Calculated properties

Mg$_{2}$Cd$_{2}$AsSe$_{2}$I (P1, no. 1) by hybrid DFT (HSE06) → Mg–neighbour distance averaged over the 3 closest atoms 2.572 angstrom